gaseous Ta(OMe)3⁺, doublet, cation of: trimethoxotantalum by ωB97X-D3(BJ) → Ta Hirshfeld charge 0.96 e, charge on each OCH3 ligand (Hirshfeld) 0.01 e, Hirshfeld spin on Ta 0.99, Hirshfeld spin population per methoxide ligand 0.01